Calculated properties

With DFT (r2SCAN), we obtain for an In atom (bonded to 5 O at 2.04 to 2.23 Å) in amorphous oxide of In and Ga in the atomic ratio 2:1 (defect-free, quenched sample 6) (remark: such values missed their lab check, which had only other elements; a learned potential made the glass) a C_Q (e²qQ/h) of ¹¹⁵In of 208 MHz and an electric field gradient asymmetry parameter of 0.58.
Calculations on interstitial H in the subsurface of Al-terminated Al3Ti(110) (the most weakly bound atom of an adsorbed layer of 10.0 H atoms/nm² (7 per cell), with the others left on the surface, most stable site 2.15 to 5 Å deep) with rev-vdW-DF2 (remark: this method missed its lab check on pure metals) yield an energy relative to the H adatom of 0.34 eV.
With DFT (r2SCAN), we obtain for interstitial Ar diffusion in rutile GeO2 (P42/mnm, tetragonal) (path: the lowest for long-range travel along one line, charge 0) (remark: not checked against measurements) a minimum eigenvalue of ΔPij = Pij(saddle) − ⟨Pij(ground state)⟩, averaged over orientations, P being the elastic dipole tensor (positive for expansion) of -5.7 eV, an intermediate principal component of the activation elastic dipole, saddle point minus orientation-averaged ground state (positive if it expands the crystal) of 2.0 eV and a maximum eigenvalue of the elastic dipole difference P_saddle − ⟨Pgs⟩, with ⟨ ⟩ the average over orientations (positive = expansive) of 11.4 eV.
Calculations on the N_Ge–C_Ge center in Ge (at the measured lattice, charge 0, spin 1/2, about C3v symmetry, nucleus: Ge with 1 C at 1.99 Å and 3 Ge at 2.47 to 2.50 Å, 1.99 Å from the atom with the most spin, mean of 3 alike) with DD-PBE0 on HSE06 geometries yield a Voronoi spin population of the atom of -0.001 electrons.
Calculations on an Al atom (bonded to 2 C and 2 Cl) of intact adsorbed [AlMe2Cl]2 on α-cristobalite SiO2(101) with 4.9 single silanols per nm² (coverage 0.61 per nm²) with r2SCAN on r2SCAN+rVV10 geometries (remark: partly dissociated, with a bond stretched by over 18%) yield a Bader effective charge of aluminum in the ground state of 2.30 e, an atoms-in-molecules (AIM) charge on Al with the core vacancy present and its charge counted of 2.36 e and a screening electrons gained by the adsorbate with the core hole (Bader count, which overstates charge transfer) of 0.08.
With BEEF-vdW on rev-vdW-DF2 geometries, we obtain for an ordered monolayer of the thiol C4H10S (R-SH → RS* + ½ H2, R = butyl) on Ta-terminated (0001) face of θ-TaN (5.38 molecules per nm², 2 per cell) (remark: this kind of calculation missed its lab check; such changes were mostly too negative) a WF shift vs. uncoated substrate of -2.50 eV.
Calculations on the Ti_Hf–Sn_Hf center in monoclinic HfO2 (charge -1, spin 1/2, about C1 symmetry, nucleus: Sn with 6 O at 2.02 to 2.20 Å, part of the defect, 3.18 Å from the atom with the most spin) with DD-PBE0 on HSE06 geometries (remark: the isotropic part lacks core polarization) yield an a_iso(¹¹⁹Sn) of -289 MHz and an anisotropic part (A∥ − a)/2 of the ¹¹⁹Sn hyperfine interaction of -1.69 MHz.
With r2SCAN + Landauer transport, we obtain for the Ru-decorated Σ9 (114)[1-10] symmetric tilt grain boundary in fcc Rh (substituting for Rh, 3.26 solute atoms per nm²) (remark: this method missed its lab check on pure metals' clean boundaries; may not be converged) an impurity-induced excess boundary resistance (resistance × area) of 0.033 fΩ m², a RA product of 0.442 fΩ m², an average probability of electron reflection of 51.1 % and a specific Landauer conductance (per unit area) of 1.156 ×10¹⁵ S/m².
Calculations on the band of the N-H stretch of NH bonded to Hf and Si (one mode per cell) at the reacting site after the step N-H* + N-HfCl3* → (N)2HfCl2* + HCl (earlier: HfCl4 binds at N-H and loses Cl as HCl) on β-Si3N4(0001) with 6.0 NH2/nm² and 6.0 NH/nm² (1.5 nm² cell) with DFT (PBEsol) (remark: such values missed their lab check in r2SCAN+rVV10; another conformer than in r2SCAN+rVV10; the product may have lower forms) yield a harmonic vibrational wavenumber ν̃ of 3375 cm-1.
With PBEsol ΔSCF on HSE06 geometries, we obtain for a Ga atom (bonded to 4 O at 1.80 to 2.01 Å and 1 F at 2.04 Å; bonded to the added F; 5.3 Å into the amorphous InGaZnO4 from the interface) at an O vacancy with added F (charge +1; 6.3 Å into the amorphous InGaZnO4 from the interface) in a stack of amorphous Al2O3 on amorphous InGaZnO4 (remark: atoms' shifts narrowly missed their lab check; one small model of the interface) a Ga 2p core-level shift (CLS) referenced to the same atom in the defect-free cell of 0.50 eV, an initial-state Ga 2p binding energy shift relative to the same atom in the defect-free structure of 0.44 eV and a Ga 2p ΔBE, final-state part (with defect minus without, same atom) of 0.06 eV.
Calculations on a Ce_B center in Al7BN8 (Cm, monoclinic) (an ordered alloy, with the pure elements as reservoirs) with r2SCAN with HSE06 band edges (remark: not converged with the cell's size; not checked against measurements) yield an E_form (EF at midgap) of -0.76 eV and a most stable charge state with the Fermi level at midgap of 1 e.
With LAK on r2SCAN geometries, we obtain for an O atom (bonded to 1 Ga and 2 Zn; 2.27 Å from the defect) at an O vacancy (charge +2; the missing O was bonded to 1 In and 3 Zn; nearest metals Zn at 2.2 Å, In at 2.2 Å, Zn at 2.3 Å, Zn at 2.3 Å and In at 2.8 Å) in amorphous oxide with a metal composition of In:Ga:Zn = 5:1:3 (remark: such values missed their lab check; a learned potential made the glass) a NQCC C_Q for ¹⁷O of 5.09 MHz.
With DD-PBE0 on HSE06 geometries, we obtain for Ti on Si's site next to interstitial C in 4H-SiC (P63mc) (4H polytype, charge +1, spin 1/2, on the quasi-cubic site of Si, about Cs symmetry, nucleus: Si with 4 C at 1.86 to 1.93 Å, 4.54 Å from the atom with the most spin) (remark: this charge is never the stable one) a Voronoi spin population of the atom of 0.020 electrons.
With r2SCAN+rVV10, we obtain for the reaction H2O(g) → O(surface) + H2(g) on initially bare Ag(100), after adsorbing 3.0 O per nm² (1.33 nm² cell) (remark: this method missed its lab check) an avg. reaction energy, zero to current coverage of 1.45 eV.
With RPBE on rescaled r2SCAN geometries, we obtain for interstitial O diffusion in NiSi (Pnma, orthorhombic) (remark: not checked against measurements) a [010] migration barrier ΔE_mig without zero-point vibrational energy (ZPVE) of 0.45 eV and a ZPE-corrected migration barrier in the [010] direction (ZPE from r2SCAN) of 0.42 eV.
With HSE06 on r2SCAN geometries, we obtain for a Zn atom (bonded to 4 O at 1.92 to 2.08 Å) in amorphous oxide with a metal composition of In:Ga:Zn = 2:3:1 (defect-free, quenched sample 8) (remark: such values missed their lab check; a learned potential made the glass) a ⁶⁷Zn NMR quadrupolar coupling parameter C_Q of 14.7 MHz.
Calculations on gaseous PtMe2(PMe3)⁻ (doublet, anion of: dimethyl(trimethylphosphine)platinum) with ωB97X-D3(BJ) yield a zero-point energy EZP of 5.023 eV.
With DFT (r2SCAN), we obtain for ZnTe (F-43m, cubic) (in tension along [111], other stresses relaxed) an energy relative to the unstrained structure at 1% tensile strain of 0.8 meV/atom, an energy relative to the unstrained structure at 2.5% tensile strain of 4.7 meV/atom, an energy relative to the unstrained structure at 5% tensile strain of 18.0 meV/atom, an energy relative to the unstrained structure at 7.5% tensile strain of 39.0 meV/atom, an energy relative to the unstrained structure at 10% tensile strain of 66.4 meV/atom and an energy relative to the unstrained structure at 12.5% tensile strain of 98.2 meV/atom.
With HSE06 on r2SCAN geometries, we obtain for hexagonal SiC (4H, P6₃mc) with 1.3×10²¹ Se atoms/cm³ occupying 2.78% of the Si positions (periodic array of neutral dopants, site beside 4 C (quasi-cubic), at the undoped r2SCAN lattice, site symmetry 3m, no spin-orbit coupling) (remark: not checked against measurements; another form is close in energy, and other methods may prefer it) a calculated average position of the impurity-derived gap band with respect to the valence band top of 2.15 eV, a calculated lower edge of the in-gap impurity band relative to the VBM of 1.68 eV, a calculated top of the impurity band in the band gap, measured from the valence band maximum of 2.38 eV, an electron occupancy of the impurity band in the bandgap of 100 %, a dopant (Se) contribution to the in-gap defect band of 22 % and an in-gap IB weight on the NN atoms of Se of 44 %.
Calculations on the reaction AlCpI* → Al(Cp)* + I* on Al/Cu-terminated η2-CuAl(001) (axes b < c < a) with harmonic transition-state theory on optB88-vdW//rev-vdW-DF2 (remark: the same calculation in rev-vdW-DF2 missed its lab check on barriers; an adsorbate has partly split) yield a 200 °C forward rate constant, log10(k/s⁻¹) of 9.1, a 300 °C forward rate constant, log10(k/s⁻¹) of 9.4 and a 400 °C forward rate constant, log10(k/s⁻¹) of 9.7.
Calculations on polar orthorhombic (Pca21) Hf0.5Zr0.5O2 ((011) film at +3% biaxial strain, one quasi-random Hf16Zr16O64 cell, uniform polarization reversal with oxygen crossing the cation planes, through Pbcm) with DFT (LDA) (remark: not checked against measurements) yield a transition-state energy for polarization switching, relative to the initial polar state of 140.1 meV per formula unit and a Psp (half the switching charge along c) of 70.7 μC cm⁻².
With transition-state theory with Eckart tunneling on CCSD(T)//ωB97X-D3(BJ), we obtain for the gas-phase conversion of Nb(CH3)3Cl2 to Nb(NH2NH)(CH3)3Cl via protonolysis by N2H4 with release of HCl (remark: the same calculation in ωB97M-V missed its lab check on rates; a lower saddle may exist; a far lower saddle may exist; another path may be far faster; its basis overbinds saddles with such heavy atoms, so the barrier is probably too low) a base-10 logarithm of the limiting high-pressure rate constant k∞ in cm³ molecule⁻¹ s⁻¹ at 100 °C of -19.2, a base-10 logarithm of the limiting high-pressure rate constant k∞ in cm³ molecule⁻¹ s⁻¹ at 200 °C of -18.3, a base-10 logarithm of the limiting high-pressure rate constant k∞ in cm³ molecule⁻¹ s⁻¹ at 300 °C of -17.6 and a base-10 logarithm of the limiting high-pressure rate constant k∞ in cm³ molecule⁻¹ s⁻¹ at 400 °C of -17.0.
Calculations on an Au_In center in bixbyite In2O3 (on the In site with 6 O neighbours at a mean 2.18 Å, net spin 0 μB at charge +2 and 1 μB at charge +1) with DD-r2SCAN + one-dimensional multiphonon theory with HSE06 coupling (remark: one charge is never the lowest (negative U); the carrier changes its orbital on the way; from an extrapolated curve; other routes probably dominate; such values missed their lab check badly, and real capture can be far faster) yield a direct MPE electron capture cross section at room temperature (initial charge +2) of 4.2e-15 cm².
Calculations on the Zn_Al–C_Al center in α-Al2O3 (charge +1, C1 symmetry, local vibrational mode: the 3rd highest of 3, mostly of atoms other than the defect's C) with RPBE at r2SCAN's lattice (remark: its lab check passed, but had no case like this) yield an ω_harm of 1031 cm-1.
With hybrid DFT (HSE06), we obtain for an N atom (bonded to 1 Al at 1.88 Å and 3 Ga at 1.92 to 1.95 Å; 3.4 Å from the defect's centre; 3.9 Å into the Al0.25Ga0.75N from the interface at the metal face (0001) of Al0.25Ga0.75N) at a Ga dangling bond (backed by three N) with Si in place of the Ga (charge 0; 0.5 Å into the Al0.25Ga0.75N from the interface at the metal face (0001) of Al0.25Ga0.75N) in a stack of SiO2 on polar-face Al0.25Ga0.75N (remark: one small model of the interface) an IAO atomic charge of nitrogen in the electronic ground state of -0.92 e.
With HSE06 on r2SCAN geometries, we obtain for an O atom (bonded to 4 In; 3.20 Å from the defect) at interstitial H (charge +1; as a hydroxyl; nearest metals In at 2.5 Å, In at 2.5 Å, In at 2.8 Å, In at 3.0 Å and In at 3.3 Å) in amorphous In-Ga-Zn oxide (In:Ga:Zn = 4:1:1) (remark: such values missed their lab check; a learned potential made the glass) a NQCC C_Q for ¹⁷O of -2.60 MHz.
Calculations on an ordered monolayer of the phosphonic acid C7H9O3P (R-PO(OH)2 → RPO3H* + ½ H2, R = benzyl) on bare Pt(111) with r2SCAN+rVV10 on rev-vdW-DF2 geometries (remark: this kind of calculation missed its lab check; at one density or more, includes a rearrangement of the surface) yield a grafting density σ with minimum energy per molecule (σ = 3.75, 4.28 or 5) of 3.75 molecules/nm².
With rev-vdW-DF2, we obtain for an ordered monolayer of the alcohol C4H10O (R-OH → RO* + H*, R = butyl, H* on a surface anion) on unmodified GaN (10-10) surface (4.06 molecules per nm², 2 per cell) a total number of gauche linkages in the tails of 0 per cell, a mean number of surface anchoring bonds of 1 per molecule and a mean molecule–substrate oxygen–gallium bond distance of 1.85 Å.
Calculations on Mo(acac)3* ⟶ Mo(CH3C(O)CC(CH3)O)(acac)2* + H* over Mo(110) at a precoverage of 4.6 CH3 nm⁻² (1.75 nm² cell, acac: acetylacetonate) with optB88-vdW//rev-vdW-DF2 (remark: the same calculation in rev-vdW-DF2 missed its lab check on clean surfaces' barriers) yield an activation energy from the adsorbed reactant of 0.63 eV and a transition-state energy relative to that on the clean surface, both referenced to the gas phase of 3.02 eV.
Calculations on a bilayer of GaSe-type Ga2SSe (Se-Ga-Ga-S from the bottom) on PtSe2 sliding from AbC AbbA to AbC BccB stacking (sites lettered from the bottom, anions in capitals, strained to a common lattice) with r2SCAN+rVV10 (remark: not checked against measurements) yield a unit-cell parameter of 3.675 Å, an ε_biax(PtSe2 layer) of -0.32 %, a biaxial strain of the GaSe-type Ga2SSe (Se-Ga-Ga-S from the bottom) layer of 0.31 %, a magnitude of the electrostatic potential step across a lone GaSe-type Ga2SSe layer on this lattice of 0.214 V, a change in the electrostatic potential rise from the vacuum below to the vacuum above of -67.8 mV and a switchable 2D polarization (half the absolute change in out-of-plane dipole moment per unit area) of 0.300 pC/m.
Calculations on an O vacancy with added NH near the interface of Al2O3 on Al0.25Ga0.75N(0001) (0.8 Å into the amorphous Al2O3 from interface 1, the Ga face, (0001), of Al0.25Ga0.75N against Al2O3) with HISS (remark: one site in one model; a metastable level in HSE06; the glass itself may hold the carrier; the same calculation in HSE06 missed its lab check) yield a (+1/0) charge transition level above the VBM of Al0.25Ga0.75N of 0.62 eV.
With r2SCAN with half a core hole, we obtain for an O atom (neighbours Ga at 1.82 Å (which has 4 O), Zn at 2.04 Å (4 O), In at 2.15 Å (5 O); 4.0 Å from the defect) at an O vacancy (charge 0; the missing O was bonded to 2 In and 1 Zn; nearest metals Zn at 1.6 Å, In at 1.9 Å, In at 1.9 Å, Ga at 3.3 Å and Zn at 3.6 Å) in amorphous InGaZnO4 (cooled at 3 K/ps) (1 eV broadening, energy scale calibrated to ZnO's measured peak) (remark: not checked against measurements; a learned potential made the glass) a peak photoabsorption cross section in the single-peaked O K-edge spectrum of 1.09 Mb.